First-principles data

| crystal | space group | system | theory | remark | surface energy [J/m²] |
|---|---|---|---|---|---|
| Ru3Ge7 | Im-3m | (110) surface | r2SCAN | - | 1.27 |
| brownmillerite-type In2Sr2O5(010) slab | - | - | r2SCAN | - | 1.13 |
| CdIn2GeN4 | Pmn21 | (010) surface | r2SCAN | - | 1.44 |
| MnRhZn6 | P4/mmm | (113) surface | r2SCAN | - | 1.28 |
| rhombohedral LaCsSe2(10-14) slab | R-3m | - | r2SCAN | - | 0.31 |
| AsSe2 | P21 | (25-2) surface | r²SCAN+rVV10 | - | 0.26 |
| Ni3Sn-type InTi3(10-10) slab | - | - | r2SCAN | - | 1.80 |
| monoclinic SnBeAsP(110) slab | Cc | - | r2SCAN | may be polar | 1.03 |
| monoclinic CoCaBaN2(100) slab | C2/m | - | r2SCAN | - | 0.62 |
| Ni2CuB | C2/m | (001) surface, no spin | r2SCAN | - | 1.91 |
| Cu4Au5 | I4/mmm | (411) surface | r2SCAN | - | 1.15 |
| monoclinic SbAs3Te6(100) slab | Cm | - | r²SCAN+D4 | - | 0.17 |